Formula & Functional & Remark & Result \\
\hline
Fe on W's site beside an adatom of H in free-standing monolayer 2H-WS2 & r2SCAN+rVV10 & a lower bound, as the guest's own compounds aren't counted; not checked against measurements & W-rich neutral formation energy relative to bcc Fe for Fe and gas-phase H2 for H 3.40 eV; S-rich neutral formation energy relative to bcc Fe for Fe and gas-phase H2 for H 0.85 eV \\
interstitial S inside the layer in free-standing monolayer MoS2 (2H) under 2% biaxial compression & rev-vdW-DF2 & the same atoms are lower as another defect; not checked against measurements & formation energy of the neutral defect relative to α-S 7.07 eV; formation energy of the neutral defect under Mo-rich conditions 8.39 eV; formation energy of the neutral defect under S-rich conditions 7.07 eV \\